Simulation summary

Calculations on the indium gallium aluminum arsenide In3Ga2AlAs6 in C2, no. 5 with TM yield a calculated largest gap near E_F of 0.436 eV and a calculated energy gap between occupied and unoccupied states of 0.436 eV.

With r²SCAN, we obtain for the (110) facet of hafnium titanium carbide HfTi2C3 in I4/mmm, no. 139 (t_film = 13.3 Å) an average distance from each atom to its closest neighbor of 2.143 Å, a slab thickness between the outermost nuclei of 11.28 Å and a shortest interatomic distance d_min of 2.081 Å.

Calculations on the scandium indium gallium nitride Sc3In3Ga2N8 in P2/m, no. 10 with r²SCAN yield a unit cell dimension a of 5.481 Å, a cell length b of 6.374 Å and a lattice parameter c of 5.546 Å.

With r2SCAN+D3(BJ), we obtain for the (11-20) facet of AsNTi2 in R3m, no. 160 (t_film = 7.8 Å) a near-Fermi-level density of states (DOS, window half-width ≈ 0.2 eV) of 0.423 states/eV per atom.